DFT results

Formula & Case & Functional & Remark & Result \\
\hline
aminated monoclinic HfO2(001), with 3.8 bridging NH2 and 3.8 bridging OH per nm² & reaction O-H* + Ru(tmm)(CO)3 → O-Ru(CO)3(tmm·H)* (Ru(tmm)(CO)3 = tricarbonyl(trimethylenemethane)ruthenium), 1.06 nm² cell & rev-vdW-DF2//r2SCAN+rVV10 & r2SCAN+rVV10 missed its lab check on barriers; a lower path may exist; crowded by its periodic images; the slab has a lower form & transition-state level, with the zero of energy at the separated reactants 2.06 eV \\
clean Cu(100) & reaction [C4H9S]* + Ru(tmm)(CO)3 → [C4H9S]Ru(tmm)(CO)2* + CO (Ru(tmm)(CO)3 = tricarbonyl(trimethylenemethane)ruthenium) at a full inhibitor layer of butanethiol (bound by BuSH → C4H9S* + ½ H2; 5.9 per nm²), in-plane cell area 1.01 nm² & optB88-vdW//r2SCAN+rVV10 & not checked against measurements; from a constrained structure, not a true saddle & transition-state level, with the zero of energy at the separated reactants 5.92 eV; transition-state energy relative to the adsorbed state 6.40 eV \\
bare W(110) & reaction HfCp(NMe2)3 → C11H22HfN3* + H* (by C-H scission; HfCp(NMe2)3 = (cyclopentadienyl)tris(dimethylamido)hafnium) at a full inhibitor layer of aniline (bound by aniline → C6H6N* + ½ H2; 2.7 per nm²), less one molecule per cell,, 1.48 nm² cell & r2SCAN+rVV10 & not checked against measurements; an unconfirmed saddle & transition-state level, with the zero of energy at the separated reactants -1.05 eV; change in transition-state energy due to the inhibitor (inhibited − uninhibited, most favorable site on each) 2.17 eV \\
bare TiN(100) slab & reaction [C3H7O]* + Ru(tmm)(CO)3 → [C3H7O]Ru(tmm)(CO)2* + CO (Ru(tmm)(CO)3 = tricarbonyl(trimethylenemethane)ruthenium) at a full inhibitor layer of isopropanol (bound by iPrOH → C3H7O* + ½ H2; 5.0 per nm²), in-plane cell area 1.78 nm² & r2SCAN+rVV10 & not checked against measurements; from a constrained structure, not a true saddle & transition-state level, with the zero of energy at the separated reactants 5.67 eV; transition-state energy relative to the adsorbed state 6.14 eV \\
amorphous SiO$_2$ with 4.1 OH per 100 Å² of surface & reaction O-[C3H9Si]* + Ta(NtBu)(NMe2)3 → O-Ta(NtBu)(NMe2)2* + [C3H9Si]NMe2 (Ta(NtBu)(NMe2)3 = (tert-butylimido)tris(dimethylamido)tantalum) at a full inhibitor layer of (dimethylamino)trimethylsilane (bound by SiMe3(NMe2) + H* → SiC3H9* + C2H7N; 2.8 per nm²), in-plane cell area 1.45 nm² & HSE06-D3(BJ)//r2SCAN+rVV10 & not checked against measurements; from a constrained structure, not a true saddle; one patch of a glass that a learned potential made; the slab has a lower form & transition-state level, with the zero of energy at the separated reactants 2.02 eV; transition-state energy relative to the adsorbed state 2.78 eV \\
clean Ru(0001) & reaction [C4H9Si]H* + Ru(EtCp)2 → [C4H9Si]Ru(EtCp)* + EtCpH (Ru(EtCp)2 = bis(ethylcyclopentadienyl)ruthenium) at a full inhibitor layer of butylsilane (bound by SiH3(nBu) → SiC4H10* + H2; 6.3 per nm²), less one molecule per cell,, in-plane cell area 1.57 nm² & optB88-vdW//r2SCAN+rVV10 & not checked against measurements; from a constrained structure, not a true saddle; the reference layer relaxed to a lower form & transition-state level, with the zero of energy at the separated reactants 8.07 eV; transition-state energy relative to the adsorbed state 8.94 eV \\